Calculated properties

Calculations on the bismuth-silicon pair (Bi$_{\mathrm{Si}}$–Si$_{\mathrm{i}}$) in diamond cubic Si [Fd$\bar{3}$m] (in its lowest form at each charge) with HSE06 yield an Ω$_{rel}$ for q = +1 with E$_F$ at the valence-band maximum of 25.7 Å^3, an Ω$_{rel}$ for q = +1 with E$_F$ at the conduction-band minimum of 22.9 Å^3, a minimum dE_f/dε over defect orientations for biaxial tensile strain in the (001) plane, q = +1, E$_F$ at the VBM of -198 meV/%, a biaxial strain coefficient of the defect formation energy ((001) plane, tensile positive), highest value over all orientations, charge state +1, Fermi energy at the valence-band edge of -197 meV/%, a dE_f/dε for uniaxial stress ∥ [110] (ε > 0 in tension, q = +1, E$_F$ = E$_{VBM}$, min. over orientations) of -120 meV/% and an upper limit over orientations of the formation energy vs. tensile strain slope, uniaxial stress along [110], charge +1, Fermi energy at the valence band edge of -64 meV/%.
With rev-vdW-DF2, we obtain for the surface reaction Ti(CH$_3$)Cl* → Ti(CH$_3$)* + Cl* on aluminum-terminated Al$_3$Ti(110) precovered with 5.7 Al(CH$_3$)/nm² (1.4 nm² cell) (remark: this method puts whole depositions too far uphill; an adsorbed state may be short-lived; the layer has a lower arrangement that the search missed; the search may have missed a lower arrangement of the layer) a reaction energy at infinite separation of the adsorbed species of 0.23 eV.
Calculations on a metal with a share of the trapped electrons at an O vacancy holding one H (charge -1; with two electrons trapped on metals) in low-density a-InGaZnO$_4$ (ρ = 4.75 g/cm³) with r2SCAN (remark: such values missed their lab check, which had only other elements; a learned potential made the glass; most sites may ionize in a larger cell; some sites aren't minima in HSE06; some sites include a lasting rearrangement of the glass; most sites are probably less stable than at charge +1) yield an average magnitude of C_Q = e²qQ/h for ¹¹⁵In over 30 sites where the species is In of 281 MHz, a min abs(C_Q) for ¹¹⁵In over 30 sites where that atom is In of 118 MHz, a maximum magnitude of the ¹¹⁵In quadrupolar coupling constant C_Q over 30 In sites of 454 MHz, a 1σ scatter of absolute ¹¹⁵In C_Q values over 30 sites occupied by In of 92 MHz and a mean abs(C_Q) of ¹¹⁵In bonded to 3 O (10 sites) of 320 MHz.
With HSE06, we obtain for N on Si's site with added H near the interface of nitrided SiO2 on 4H-SiC(11-20) (2.3 Å into the 4H-SiC from interface 1) (remark: one site in one model; the passivant doesn't stay bonded at the defect; its depth differs with its charge; this method missed its lab check) an isotropic C$\bar{1}$3 HFC of the atom with the most spin, q = +1 of 176.5 MHz.
Calculations on an antiparallel bilayer of PtS2 sliding from AbC AcB to AbC BaC stacking (at +2% biaxial strain, sites lettered from the bottom, anions in capitals) with optB86b-vdW (remark: not checked against measurements; this method probably binds layers somewhat too strongly) yield an interlayer BE of 23.92 meV/Å^2, a potential energy barrier for sliding one layer over the other of 27.06 meV per unit cell and an energy barrier per unit area for interlayer sliding of 2.392 meV/Å^2.
With r2SCAN, we obtain for a Ga atom (bonded to 4 O; 3.13 Å from the defect) at an O vacancy holding two H (charge +2; as one H on metal and a hydroxyl; the missing O was bonded to 2 Ga and 1 Zn; nearest metals Zn at 1.7 Å, Ga at 1.8 Å, Ga at 3.0 Å, Ga at 3.1 Å and Ga at 3.6 Å) in gallium zinc oxide (amorphous, 1 Ga per 1 Zn) (remark: such values missed their lab check; a learned potential made the glass; includes a lasting rearrangement of the glass) a ⁷¹Ga quadrupole coupling constant (C_Q) of -22.5 MHz and a η$_Q$ of 0.72.
Calculations on the band of the bend of CH bonded to two C and Ru (the 2nd highest in wavenumber of 6 such; one mode per cell) at the reacting site after the step RuCp2 → Ru(C5H5)* + C5H5* on bare copper (111) substrate (0.9 nm² cell) with r2SCAN+rVV10 (remark: not checked against measurements; the product may have lower forms) yield an infrared intensity I$_⊥$ (per cell, field perpendicular to the surface plane) of 0.0 km/mol.
With HSE06, we obtain for Cu on Ga's site in zinc-blende GaP [F-43m] (charge 0, spin 1, about C3v symmetry, nucleus: P with 4 Ga at 2.36 to 2.38 Å, 5.92 Å from the atom with the most spin, mean of 6 alike) (remark: sensitive to the k-mesh; the isotropic part lacks core polarization) an isotropic hfcc a(³¹P) of 11.5 MHz and an axial hyperfine parameter b of phosphorus-31 (with A∥ = a + 2b) of 8.08 MHz.